HfTiO4 (Pmmm) by PBE0 => calculated min. direct gap 4.132 eV